Relaxed structures from a DFT study of Ta at the Σ9 (114)[1-10] symmetric tilt grain boundary in fcc Ir

They can include metastable forms and reference structures, such as a clean host or a free molecule. Learned potentials proposed many of the starting structures, and made any amorphous part.

A slab (Ir199Ta), relaxed in r2SCAN with the first 36 atoms held:
200
Lattice="10.8752 0 0 5.4376 11.5349 0 0 0 35.73" pbc="T T F"
Ir 2.04 4.224 15.573
Ir 4.759 4.224 15.573
Ir 7.477 4.224 15.573
Ir 10.196 4.224 15.573
Ir 6.118 8.422 16.151
Ir 8.837 8.422 16.151
Ir 11.555 8.422 16.151
Ir 14.274 8.422 16.151
Ir 2.04 1.862 16.715
Ir 4.759 1.862 16.715
Ir 7.477 1.862 16.715
Ir 10.196 1.862 16.715
Ir 4.759 6.303 17.214
Ir 7.477 6.303 17.214
Ir 10.196 6.303 17.214
Ir 12.915 6.303 17.214
Ir 4.759 9.906 17.844
Ir 7.477 9.906 17.844
Ir 10.196 9.906 17.844
Ir 12.915 9.906 17.844
Ir 3.399 4.138 17.882
Ir 6.118 4.138 17.882
Ir 8.837 4.138 17.882
Ir 11.555 4.138 17.882
Ir 0.68 0.536 18.513
Ir 3.399 0.536 18.513
Ir 6.118 0.536 18.513
Ir 8.837 0.536 18.513
Ir 6.118 7.629 19.012
Ir 8.837 7.629 19.012
Ir 11.555 7.629 19.012
Ir 14.274 7.629 19.012
Ir 2.04 2.655 19.575
Ir 4.759 2.655 19.575
Ir 7.477 2.655 19.575
Ir 10.196 2.655 19.575
Ir 3.401 1.842 6.498
Ir 6.119 1.842 6.498
Ir 8.838 1.842 6.498
Ir 11.557 1.842 6.498
Ir 7.48 11.047 7.015
Ir 10.198 11.046 7.015
Ir 12.917 11.046 7.015
Ir 15.636 11.046 7.015
Ir 2.041 4.011 7.607
Ir 4.76 4.011 7.607
Ir 7.479 4.01 7.607
Ir 10.198 4.011 7.607
Ir 6.119 8.862 7.996
Ir 8.838 8.862 7.997
Ir 11.557 8.862 7.996
Ir 14.276 8.862 7.996
Ir 2.041 1.547 8.662
Ir 4.759 1.547 8.661
Ir 7.478 1.547 8.662
Ir 10.197 1.547 8.661
Ir 3.401 6.059 8.78
Ir 6.12 6.059 8.78
Ir 8.839 6.059 8.78
Ir 11.558 6.059 8.78
Ir 7.479 10.556 9.516
Ir 10.198 10.556 9.516
Ir 12.917 10.555 9.516
Ir 15.635 10.556 9.516
Ir 3.4 3.507 9.858
Ir 6.119 3.507 9.858
Ir 8.837 3.507 9.858
Ir 11.556 3.507 9.858
Ir 4.759 7.958 10.162
Ir 7.478 7.958 10.162
Ir 10.196 7.958 10.162
Ir 12.915 7.958 10.162
Ir 0.681 0.902 10.874
Ir 3.4 0.902 10.874
Ir 6.119 0.902 10.874
Ir 8.838 0.902 10.874
Ir 4.759 5.462 11.094
Ir 7.478 5.462 11.094
Ir 10.197 5.462 11.094
Ir 12.915 5.462 11.094
Ir 6.119 9.915 11.722
Ir 8.837 9.915 11.722
Ir 11.556 9.915 11.722
Ir 14.275 9.915 11.723
Ir 2.041 2.855 12.108
Ir 4.759 2.855 12.108
Ir 7.478 2.855 12.108
Ir 10.197 2.855 12.108
Ir 6.119 7.391 12.468
Ir 8.838 7.391 12.468
Ir 11.556 7.39 12.468
Ir 14.275 7.39 12.468
Ir 2.041 0.29 13.167
Ir 4.759 0.29 13.167
Ir 7.478 0.29 13.168
Ir 10.197 0.29 13.167
Ir 3.399 4.8 13.339
Ir 6.118 4.801 13.339
Ir 8.837 4.801 13.339
Ir 11.555 4.8 13.339
Ir 4.759 9.324 14.005
Ir 7.478 9.324 14.005
Ir 10.197 9.324 14.005
Ir 12.915 9.324 14.005
Ir 3.399 2.228 14.401
Ir 6.119 2.228 14.401
Ir 8.837 2.229 14.401
Ir 11.556 2.228 14.401
Ir 4.759 6.699 14.641
Ir 7.478 6.699 14.641
Ir 10.197 6.699 14.641
Ir 12.915 6.699 14.642
Ir 6.117 11.208 15.567
Ir 8.837 11.208 15.567
Ir 11.554 11.209 15.567
Ir 14.274 11.209 15.568
Ir 4.758 5.442 20.155
Ir 7.477 5.442 20.162
Ir 10.195 5.441 20.155
Ir 12.914 5.435 20.157
Ir 6.12 9.987 20.154
Ir 8.834 9.987 20.154
Ir 11.554 9.989 20.152
Ir 14.275 9.989 20.153
Ir 0.683 0.928 21.09
Ir 3.397 0.928 21.09
Ir 6.119 0.932 21.086
Ir 8.836 0.932 21.085
Ir 4.762 7.992 21.326
Ir 7.477 7.997 21.338
Ir 10.193 7.992 21.327
Ir 12.915 7.991 21.325
Ir 3.398 3.55 21.726
Ir 6.12 3.556 21.715
Ir 8.835 3.555 21.715
Ir 11.557 3.55 21.726
Ir 7.477 10.57 22.398
Ir 10.207 10.554 22.363
Ir 12.915 10.562 22.383
Ir 15.622 10.555 22.363
Ir 3.399 6.057 22.556
Ir 6.117 6.055 22.558
Ir 8.838 6.055 22.557
Ir 11.557 6.057 22.556
Ir 2.04 1.625 23.268
Ir 4.754 1.622 23.262
Ir 7.478 1.618 23.262
Ir 10.201 1.622 23.262
Ir 6.121 8.632 23.633
Ir 8.835 8.632 23.633
Ir 11.553 8.625 23.623
Ir 14.278 8.625 23.622
Ir 2.04 4.148 24.008
Ir 7.478 4.14 24.002
Ir 4.769 4.164 23.985
Ir 10.187 4.164 23.985
Ir 11.552 11.221 24.616
Ir 14.278 11.221 24.617
Ir 6.133 11.236 24.663
Ir 8.822 11.236 24.662
Ir 7.478 6.652 24.844
Ir 4.763 6.674 24.854
Ir 10.194 6.674 24.854
Ir 12.916 6.668 24.853
Ir 3.396 2.189 25.577
Ir 6.115 2.18 25.563
Ir 8.839 2.181 25.562
Ir 11.558 2.189 25.577
Ir 4.766 9.277 25.884
Ir 7.478 9.293 25.903
Ir 10.19 9.277 25.884
Ir 12.915 9.277 25.872
Ir 3.405 4.794 26.203
Ir 6.118 4.775 26.202
Ir 8.839 4.775 26.203
Ir 11.552 4.794 26.203
Ir 4.767 0.27 26.946
Ir 10.191 0.27 26.947
Ta 2.04 0.336 27.045
Ir 7.478 0.29 26.965
Ir 6.122 7.292 27.064
Ir 8.833 7.292 27.063
Ir 11.554 7.319 27.071
Ir 14.277 7.319 27.07
Ir 2.041 3.125 27.737
Ir 4.75 3.089 27.731
Ir 7.478 3.071 27.721
Ir 10.206 3.088 27.731
Ir 6.097 9.749 28.148
Ir 8.859 9.749 28.148
Ir 11.56 9.776 28.127
Ir 14.272 9.776 28.127
Ir 3.409 5.278 28.719
Ir 6.125 5.257 28.704
Ir 8.833 5.257 28.704
Ir 11.548 5.278 28.719
Ir 4.757 7.559 29.241
Ir 7.478 7.626 29.232
Ir 10.2 7.559 29.241
Ir 12.916 7.578 29.236

A slab (Ir199Ta), relaxed in r2SCAN with the first 36 atoms held:
200
Lattice="10.8752 0 0 5.4376 11.5349 0 0 0 35.73" pbc="T T F"
Ir 2.04 4.224 15.573
Ir 4.759 4.224 15.573
Ir 7.477 4.224 15.573
Ir 10.196 4.224 15.573
Ir 6.118 8.422 16.151
Ir 8.837 8.422 16.151
Ir 11.555 8.422 16.151
Ir 14.274 8.422 16.151
Ir 2.04 1.862 16.715
Ir 4.759 1.862 16.715
Ir 7.477 1.862 16.715
Ir 10.196 1.862 16.715
Ir 4.759 6.303 17.214
Ir 7.477 6.303 17.214
Ir 10.196 6.303 17.214
Ir 12.915 6.303 17.214
Ir 4.759 9.906 17.844
Ir 7.477 9.906 17.844
Ir 10.196 9.906 17.844
Ir 12.915 9.906 17.844
Ir 3.399 4.138 17.882
Ir 6.118 4.138 17.882
Ir 8.837 4.138 17.882
Ir 11.555 4.138 17.882
Ir 0.68 0.536 18.513
Ir 3.399 0.536 18.513
Ir 6.118 0.536 18.513
Ir 8.837 0.536 18.513
Ir 6.118 7.629 19.012
Ir 8.837 7.629 19.012
Ir 11.555 7.629 19.012
Ir 14.274 7.629 19.012
Ir 2.04 2.655 19.575
Ir 4.759 2.655 19.575
Ir 7.477 2.655 19.575
Ir 10.196 2.655 19.575
Ir 3.4 1.841 6.498
Ir 6.119 1.841 6.498
Ir 8.838 1.841 6.498
Ir 11.557 1.842 6.498
Ir 7.479 11.046 7.015
Ir 10.198 11.046 7.015
Ir 12.917 11.046 7.015
Ir 15.636 11.046 7.015
Ir 2.041 4.01 7.607
Ir 4.76 4.01 7.607
Ir 7.479 4.01 7.607
Ir 10.197 4.01 7.607
Ir 6.119 8.861 7.996
Ir 8.838 8.861 7.997
Ir 11.557 8.861 7.996
Ir 14.275 8.861 7.997
Ir 2.04 1.547 8.661
Ir 4.759 1.547 8.661
Ir 7.478 1.547 8.661
Ir 10.197 1.547 8.661
Ir 3.401 6.059 8.78
Ir 6.12 6.059 8.78
Ir 8.839 6.059 8.78
Ir 11.557 6.059 8.78
Ir 7.478 10.555 9.516
Ir 10.197 10.555 9.516
Ir 12.916 10.555 9.516
Ir 15.635 10.555 9.516
Ir 3.4 3.507 9.858
Ir 6.118 3.507 9.858
Ir 8.837 3.507 9.858
Ir 11.556 3.507 9.858
Ir 4.758 7.958 10.162
Ir 7.477 7.958 10.162
Ir 10.196 7.958 10.162
Ir 12.915 7.958 10.162
Ir 0.681 0.902 10.874
Ir 3.4 0.902 10.873
Ir 6.119 0.902 10.873
Ir 8.837 0.902 10.873
Ir 4.758 5.461 11.094
Ir 7.477 5.461 11.094
Ir 10.196 5.461 11.094
Ir 12.915 5.461 11.094
Ir 6.118 9.915 11.722
Ir 8.837 9.915 11.722
Ir 11.556 9.915 11.723
Ir 14.275 9.915 11.722
Ir 2.04 2.855 12.108
Ir 4.759 2.855 12.108
Ir 7.478 2.855 12.108
Ir 10.197 2.855 12.108
Ir 6.118 7.39 12.468
Ir 8.837 7.39 12.468
Ir 11.556 7.39 12.468
Ir 14.275 7.39 12.468
Ir 2.04 0.289 13.167
Ir 4.759 0.29 13.167
Ir 7.478 0.29 13.167
Ir 10.197 0.29 13.167
Ir 3.399 4.8 13.339
Ir 6.118 4.8 13.339
Ir 8.837 4.8 13.339
Ir 11.555 4.8 13.339
Ir 4.759 9.323 14.004
Ir 7.478 9.323 14.005
Ir 10.197 9.323 14.004
Ir 12.915 9.323 14.004
Ir 3.399 2.228 14.401
Ir 6.118 2.228 14.4
Ir 8.837 2.228 14.401
Ir 11.556 2.228 14.401
Ir 4.758 6.699 14.641
Ir 7.478 6.699 14.641
Ir 10.196 6.699 14.641
Ir 12.915 6.699 14.641
Ir 6.117 11.207 15.567
Ir 8.836 11.207 15.566
Ir 11.555 11.208 15.569
Ir 14.274 11.207 15.565
Ir 4.757 5.436 20.156
Ir 7.478 5.437 20.158
Ir 10.197 5.44 20.162
Ir 12.913 5.441 20.163
Ir 6.118 9.988 20.153
Ir 8.836 9.988 20.153
Ir 11.555 9.986 20.155
Ir 14.274 9.988 20.153
Ir 0.68 0.928 21.081
Ir 3.399 0.928 21.085
Ir 6.118 0.928 21.084
Ir 8.837 0.928 21.085
Ir 4.759 7.994 21.326
Ir 7.478 7.994 21.326
Ir 10.199 7.994 21.329
Ir 12.912 7.994 21.329
Ir 3.4 3.554 21.717
Ir 6.118 3.555 21.721
Ir 8.837 3.553 21.717
Ir 11.556 3.559 21.721
Ir 7.476 10.568 22.39
Ir 10.198 10.566 22.394
Ir 12.913 10.566 22.394
Ir 15.635 10.568 22.39
Ir 3.395 6.054 22.559
Ir 6.119 6.051 22.564
Ir 8.842 6.054 22.56
Ir 11.556 6.059 22.574
Ir 2.038 1.622 23.25
Ir 4.757 1.621 23.257
Ir 7.48 1.621 23.257
Ir 10.199 1.622 23.25
Ir 6.119 8.617 23.615
Ir 8.824 8.606 23.59
Ir 11.556 8.629 23.635
Ir 14.288 8.606 23.59
Ir 2.047 4.148 24.001
Ir 4.758 4.15 24
Ir 7.478 4.149 24.001
Ir 10.19 4.148 24.001
Ir 6.119 11.231 24.647
Ir 8.836 11.226 24.632
Ir 11.556 11.232 24.645
Ir 14.276 11.226 24.632
Ir 4.753 6.676 24.86
Ir 7.485 6.677 24.86
Ir 10.207 6.674 24.869
Ir 12.906 6.674 24.869
Ir 3.387 2.207 25.54
Ir 8.85 2.208 25.539
Ir 6.118 2.196 25.57
Ir 11.556 2.176 25.568
Ir 4.753 9.267 25.853
Ir 7.484 9.267 25.852
Ir 10.21 9.304 25.922
Ir 12.903 9.304 25.923
Ir 11.557 4.732 26.199
Ir 3.397 4.791 26.206
Ir 6.119 4.793 26.203
Ir 8.841 4.791 26.206
Ir 2.056 0.276 26.948
Ir 4.776 0.319 26.936
Ir 7.465 0.321 26.934
Ir 10.185 0.277 26.948
Ir 6.119 7.32 27.07
Ir 8.851 7.322 27.076
Ir 11.556 7.33 27.096
Ir 14.261 7.322 27.076
Ir 2.047 3.082 27.723
Ir 4.755 3.106 27.732
Ir 7.483 3.107 27.732
Ir 10.191 3.082 27.723
Ir 6.119 9.779 28.13
Ta 11.557 9.742 28.195
Ir 8.81 9.76 28.151
Ir 14.304 9.761 28.15
Ir 3.41 5.263 28.706
Ir 6.12 5.27 28.706
Ir 8.83 5.263 28.706
Ir 11.557 5.3 28.708
Ir 4.767 7.618 29.239
Ir 7.471 7.62 29.239
Ir 10.195 7.605 29.273
Ir 12.917 7.606 29.273
